Simulation summary

PBEsol gives a two-dimensional crystal of VSSe a mean nearest-neighbour distance of 2.375 angstrom, a vertical distance between the top and bottom atoms of 3.062 angstrom, an a-axis length of 3.200 angstrom and an average V-site bond length (6 nearest neighbors) of 2.401 angstrom. PBE predicts that NaMgAs (space group #129) ((001)-plane biaxial strain: +2.4%, cell clamped out of plane) has a mean nearest-neighbour distance of 2.825 angstrom, a d_min(Mg–first shell) of 2.729 angstrom and a first-shell Mg bond distance (max.) of 2.729 angstrom. PBE gives Sn3GeO8 (space group #12) (-4.5% strain along [100], no Poisson relaxation) a mean nearest-neighbour distance of 1.964 angstrom, a d_min(Sn–first shell) of 2.017 angstrom and a first-shell Sn bond distance (max.) of 2.095 angstrom. PBE+D3(BJ) gives Al4Se3S (space group P3m1) (on the lattice of Ga4Se3S) a mean nearest-neighbour distance of 2.427 angstrom and an average Al-site bond length (4 nearest neighbors) of 2.459 angstrom. PBE predicts that a two-dimensional crystal of tungsten ditelluride (WTe2) has a mean nearest-neighbour distance of 2.754 angstrom, a vertical distance between the top and bottom atoms of 3.730 angstrom, an a-axis length of 3.509 angstrom and an average W-site bond length (6 nearest neighbors) of 2.754 angstrom. PBEsol predicts that Ti2CrN3 (space group #12) (under +4.5% shear between [010] and [001]) has a mean nearest-neighbour distance of 2.035 angstrom, a d_min(Ti–first shell) of 2.028 angstrom and a first-shell Ti bond distance (max.) of 2.126 angstrom. PBE predicts that In2GaAsSb2 (space group #156) (+2% strain along [1-100], no Poisson relaxation) has a mean nearest-neighbour distance of 2.707 angstrom, a d_min(Sb–first shell) of 2.696 angstrom and a first-shell Sb bond distance (max.) of 2.891 angstrom. PBEsol predicts that Pd2NiB3 (space group #63) (+3% strain along [010], no Poisson relaxation) has a mean nearest-neighbour distance of 2.010 angstrom, a d_min(B–first shell) of 1.755 angstrom and a first-shell B bond distance (max.) of 1.817 angstrom. PBEsol gives Mg2GeSiO6 (space group #146) ((0001)-plane biaxial strain: +2%, cell clamped out of plane) a mean nearest-neighbour distance of 1.876 angstrom, a d_min(Si–first shell) of 1.797 angstrom and a first-shell Si bond distance (max.) of 1.862 angstrom. PBE gives a two-dimensional crystal of CdCaCl4 a mean nearest-neighbour distance of 2.695 angstrom, a vertical distance between the top and bottom atoms of 2.887 angstrom, an a-axis length of 4.015 angstrom, a unit-cell parameter b of 6.915 angstrom and an average Ca-site bond length (6 nearest neighbors) of 2.757 angstrom. PBEsol predicts that a two-dimensional crystal of tungsten disulfide (WS2) (strained +4.8% along both in-plane axes) has a mean nearest-neighbour distance of 2.433 angstrom, a vertical distance between the top and bottom atoms of 3.034 angstrom, a d_min(W–first shell) of 2.433 angstrom and a first-shell W bond distance (max.) of 2.433 angstrom. PBE gives In2GaAl2Sb5 (space group Imm2) (+1.5% shear strain between [010] and [100]) a mean nearest-neighbour distance of 2.724 angstrom, a d_min(In–first shell) of 2.833 angstrom and a first-shell In bond distance (max.) of 2.864 angstrom. PBE+D3(BJ) gives BiSbSe2Te (space group #160) ((0001)-plane biaxial strain: +2.4%, cell clamped out of plane) a mean nearest-neighbour distance of 2.936 angstrom, a d_min(Sb–first shell) of 2.853 angstrom and a first-shell Sb bond distance (max.) of 3.174 angstrom. r2SCAN gives Ti2Si3C5 (space group #156) (at the lattice parameters of Hf2Si3C5) a mean nearest-neighbour distance of 1.981 angstrom and an average Ti-site bond length (4 nearest neighbors) of 2.063 angstrom. PBE predicts that TiSiC2 (space group #8) ((001)-plane biaxial strain: +2.4%, cell clamped out of plane) has a mean nearest-neighbour distance of 1.961 angstrom, a d_min(C–first shell) of 1.894 angstrom and a first-shell C bond distance (max.) of 2.129 angstrom. r2SCAN gives HfTi2SiO8 (space group #6) (+3% strain along [010], no Poisson relaxation) a mean nearest-neighbour distance of 1.907 angstrom, a d_min(Si–first shell) of 1.740 angstrom and a first-shell Si bond distance (max.) of 1.941 angstrom. PBE predicts that Sn2Si6C7Ge (space group #156) ((0001)-plane biaxial strain: +2.4%, cell clamped out of plane) has a mean nearest-neighbour distance of 1.991 angstrom, a d_min(Ge–first shell) of 2.298 angstrom and a first-shell Ge bond distance (max.) of 2.432 angstrom. PBE gives Au4SbAs (space group #99) (at the lattice parameters of Cu4SbAs) a mean nearest-neighbour distance of 2.470 angstrom and a d_avg (Au site to first-shell neighbours) of 2.719 angstrom. PBE gives Ir3MnN (space group #221) (at the lattice parameters of Ir3CdN) a mean nearest-neighbour distance of 2.243 angstrom and an average Mn-site bond length (12 nearest neighbors) of 2.929 angstrom. r2SCAN predicts that Ga4SbAs3 (space group #215) (at the lattice parameters of In4SbAs3) has a mean nearest-neighbour distance of 2.684 angstrom and an average Ga-site bond length (4 nearest neighbors) of 2.697 angstrom. PBE gives Ga2LuAlO6 (space group #146) (+2% strain along [0001], no Poisson relaxation) a mean nearest-neighbour distance of 1.966 angstrom, a d_min(Lu–first shell) of 2.158 angstrom and a first-shell Lu bond distance (max.) of 2.342 angstrom. PBE predicts that a two-dimensional crystal of GeBi2SeTe3 has a mean nearest-neighbour distance of 3.007 angstrom, a vertical distance between the top and bottom atoms of 11.10 angstrom, an a-axis length of 4.283 angstrom and an average Bi-site bond length (6 nearest neighbors) of 3.090 angstrom. PBE gives tin dioxide (SnO2) (space group #136) (at the lattice parameters of WO2) a mean nearest-neighbour distance of 1.979 angstrom and an average Sn-site bond length (6 nearest neighbors) of 2.015 angstrom. PBEsol gives In2B2P3As (space group Pmm2) (+1.5% biaxial strain in the (100) plane, other dimensions held) a mean nearest-neighbour distance of 2.194 angstrom, a d_min(In–first shell) of 2.504 angstrom and a first-shell In bond distance (max.) of 2.590 angstrom. PBE gives sphalerite (zinc sulfide) (-2.4% strain along [110], no Poisson relaxation) a mean nearest-neighbour distance of 2.337 angstrom, a d_min(Zn–first shell) of 2.337 angstrom and a first-shell Zn bond distance (max.) of 2.347 angstrom. PBEsol gives Mo2WN3 (space group #36) (at the lattice parameters of Mo2CrN3) a mean nearest-neighbour distance of 2.104 angstrom and an average W-site bond length (6 nearest neighbors) of 2.106 angstrom. PBEsol gives Mg2SSe (space group #115) ((001)-plane biaxial strain: +2%, cell clamped out of plane) a mean nearest-neighbour distance of 2.521 angstrom, a d_min(Se–first shell) of 2.586 angstrom and a first-shell Se bond distance (max.) of 2.586 angstrom. PBE+D3(BJ) gives Hf2Sn2Se3S5 (space group #8) (under +1.5% shear between [010] and [100]) a mean nearest-neighbour distance of 2.579 angstrom, a d_min(Se–first shell) of 2.657 angstrom and a first-shell Se bond distance (max.) of 2.741 angstrom. PBE gives PbHgSTe (space group P3m1) (on the lattice of CdHgSTe) a mean nearest-neighbour distance of 2.764 angstrom and an average Pb-site bond length (4 nearest neighbors) of 2.985 angstrom. PBE+D3(BJ) predicts that Sn5CdO6 (space group #25) ((001)-plane biaxial strain: +1%, cell clamped out of plane) has a mean nearest-neighbour distance of 2.206 angstrom, a d_min(Cd–first shell) of 2.238 angstrom and a first-shell Cd bond distance (max.) of 2.349 angstrom. PBE gives a sheet of In6TeS2Se3 (+1.2% biaxial strain in its plane) a mean nearest-neighbour distance of 2.659 angstrom, a vertical distance between the top and bottom atoms of 5.581 angstrom, a d_min(S–first shell) of 2.578 angstrom and a first-shell S bond distance (max.) of 2.578 angstrom. PBEsol gives TiCrN2 (space group #10) (under +3% shear between [001] and [010]) a mean nearest-neighbour distance of 2.017 angstrom, a d_min(Ti–first shell) of 2.015 angstrom and a first-shell Ti bond distance (max.) of 2.147 angstrom.